Simulation summary

Cs2KLiSe2 (Ibam) by r²SCAN+rVV10 -> electron mass (along a) 0.26 m_e, electron mass (along b) 0.32 m_e, electron mass (along c) 0.35 m_e
monoclinic Ni₃VO₄(AsO₄) (C2/m, monoclinic) by r²SCAN+U -> bulk modulus 147 GPa
orthorhombic Mg₂Hf₄Zr (Cmmm, orthorhombic) by DFT (r2SCAN) -> states at the Fermi level 0.81 per eV per atom
monoclinic Rb₆HBr₃Cl₂ (C2/m, monoclinic) by r²SCAN+rVV10 -> formation energy -1.78 eV per atom
orthorhombic potassium tetracyanoplatinate(II) (K₂Pt(CN)₄) (Pccn, orthorhombic) by DFT (r2SCAN) -> formation energy -0.27 eV per atom
tetragonal CsIrO₄ (I4₁/a, tetragonal) by r²SCAN shifted to the HSE06 gap -> calculated onset above band gap 0.06 eV, onset of direct absorption at 10 per μm 2.46 eV, direct absorption at 589 nm 0.00 per μm, efficiency of an ideal solar cell 0.5 μm thick by direct absorption 7.3 %
tetragonal Mo₄FeB₃ (I4/mcm, tetragonal) by DFT (r2SCAN) -> plasma frequency 3.07 eV, rms Fermi velocity 2.97 ×10⁵ m/s, resistivity times mean free path 16.5 ×10⁻¹⁶ Ω m², lowest plasma frequency 2.87 eV, highest plasma frequency 3.16 eV, resistivity times mean free path along best axis 15.6 ×10⁻¹⁶ Ω m²
monoclinic CrSb(SeO₃)₄ (P2₁/c, monoclinic) by r²SCAN+U -> energy above hull 0.0 meV/atom, density 4.36 g/cm³, formation energy with spin-orbit coupling -1.232 eV/atom
cubic Mg₆Ga₂N (Fm-3m, cubic) by DFT (r2SCAN) -> mean Bader charge (Mg) 1.47 e, mean Bader charge (Ga) -3.11 e, mean Bader charge (N) -2.59 e
triclinic C₆H₂₄N₄O₈ (P-1, triclinic) by r²SCAN+rVV10 -> electron mass (at 19° from the normal to the ab plane) 1.1 m_e, electron mass (at 17° from [110]) 1.2 m_e, electron mass (at 22° from [1−10]) 4.3 m_e
monoclinic C₁₂H₁₀Cl₂N₂ (P2₁/c, monoclinic) by r²SCAN+rVV10 shifted to the HSE06 gap -> refractive index at long wavelengths 1.85, electronic permittivity 3.41, refractive index at 589 nm 1.91, birefringence at long wavelengths 0.293, birefringence at 589 nm 0.353, Abbe number 18
Ti6RhP2 (P-62m) by DFT (r2SCAN) -> volume 15.2 Å³ per atom
orthorhombic CoZn (Pmma, orthorhombic) by DFT (r2SCAN) -> nearest neighbours (Co–Co) 2.48 Å, nearest neighbours (Zn–Zn) 2.51 Å
monoclinic NaTiO(AsO₄) (P2₁/c, monoclinic) by DFT (r2SCAN) -> bulk over shear modulus 1.70, longitudinal sound speed 6.30 km/s, transverse sound speed 3.62 km/s, mean sound speed 4.02 km/s, Debye temperature 522 K, minimum lattice thermal conductivity 1.4 W/(m K)
triclinic C₄H₁₄N₁₆O₂ (P-1, triclinic) by r²SCAN+rVV10 -> electron density of states mass 18 m_e, effective density of conduction states at 300 K 1.9e+21 per cm³, distance to the next conduction band 0.22 eV, hole mass 11 m_e, hole density of states mass 10 m_e, effective density of valence states at 300 K 8.2e+20 per cm³
hexagonal Ta₆FeAs₂ (P-62m, hexagonal) by DFT (r2SCAN) -> largest spin moment within a sphere 0.54 μB